DFT results

| Formula | System | Theory | Remark | Stable charge across the gap of GaN [e] |
|---|---|---|---|---|
| Se_N substitutional at an N dangling-bond site with two Si and one Ga neighbour, near a Si3N4/polar-face GaN interface | depth 1.4 Å in a-Si3N4 from interface 1 with the Ga face (0001) of GaN | HSE06 | one site in one model; shallow levels aren't counted | 0.00 |
| a Ga dangling bond (backed by three N) with Mg in place of the Ga near the interface of SiO2 on the polar faces of GaN | 0.6 Å into the GaN from interface 1, the Ga face, (0001), of GaN against SiO2 | r2SCAN | one site in one model; shallow levels aren't counted | 0.00 |
| Al on Ga's site near the interface of pseudomorphic Al0.25Ga0.75N on GaN(0001) | 6.2 Å into the GaN from interface 1, the Ga face, (0001), of GaN against Al0.25Ga0.75N, at a site bonded to 4 N | TASK | one site in one model; shallow levels aren't counted | 0.00 |
| V_O near the HfO2/GaN(0001) interface | 3.3 Å from the Ga-face GaN (0001) interface (interface 1) into the amorphous HfO2, bonded to 4 Hf | HISS | one site in one model; shallow levels aren't counted; the defect moves or rebonds away from this site; a lower structure may be missing | 2 |